Calculated properties

Sn4S5 [C2/m, #12], start: HSE06 by G0W0 from HSE06 -> min. E_g^dir (G0W0, HSE06 start) 1.50 eV, difference between the lowest direct and fundamental band gaps (E_dir − E_g) from G₀W₀ on top of HSE06 0.00 eV
Ir3Si [I4/mcm, #140], (001) slab by r²SCAN -> surface energy σ 2.79 J m-2
AgCd2AlTe4 [I-42m, #121] by AFQMC on cohesion (against r2SCAN+rVV10) -> auxiliary-field quantum Monte Carlo correction to the cohesive energy -0.14 eV per atom
Cr3AlC2 MAX phase [P63/mmc, #194] by PBEsol -> largest atom-resolved magnetic moment 0.55 μ_B, spontaneous magnetization 0.24 T, magnitude of the spin polarisation P at the Fermi energy 9 %, energy advantage of parallel spin alignment over the best alternative arrangement 10 meV per magnetic atom
Ti3Se4 [P63/m, #176] by r²SCAN -> volume 21.8 Å^3/atom
FeB-type MnB, (102) slab by r²SCAN -> work function 4.60 eV
Co4ZnSi3 [R3, #146], (21-31) slab by r²SCAN -> surface energy σ 2.21 J m-2
Li2CaO2 [P-3m1, #164] by r2SCAN+rVV10 -> G-modulus 77 GPa, tensile modulus 184 GPa
ZrAsS [Immm, #71], (011) slab by r2SCAN+rVV10 -> work function 5.02 eV
Ca2Cu2Si [Immm, #71] by r²SCAN -> formation enthalpy -0.33 eV per atom
SnGeS4 [I-4, #82] by r²SCAN -> density ρ 3.33 g/cm3, E_hull (compound itself excluded from the hull) 40 meV per atom, cohesive energy (E_coh) 3.57 eV per atom
Cu2As2O7 [C2/c] by r²SCAN -> theoretical band-gap energy 1.41 eV
YScO3 [Pnma] by r²SCAN -> density ρ 4.93 g/cm3, E_hull (compound itself excluded from the hull) 15 meV per atom, cohesive energy (E_coh) 7.19 eV per atom; vs measured: density = 4.931 g/cm³ (perovskite, from unit-cell volume)
Sr2Si5N8 [Pmn21] by the RPA on the bulk modulus (on r2SCAN's orbitals) -> bulk modulus K calculated within the RPA 168 GPa
Cu2B2SeS3 [C2, #5] by r²SCAN -> volume 14.7 Å^3/atom
orthorhombic BeSiN2, temperature: 2400 by PET-MAD, by classical dynamics at 300 K -> linear expansion coefficient α at 300 K from uMLIP molecular dynamics 8.2 ppm/K